Simulation summary

## Mg3Au2In2Ge2 (No. 8)
MS1 results
theoretical E_gap: 0.00 eV

## Sc5BiSe4 (No. 71), (1 0 0) surface plane, 7.8 Å film
HSE results
density of states within about 0.2 eV of the Fermi energy: 0.362 states/eV per atom

## RbK3Cl8 (No. 1)
HSE results
theoretical E_gap: 3.79 eV

## Ba2SeH2 (No. 164), (10-11) surface plane, 17.3 Å film
TPSS results
ionisation energy: 2.92 eV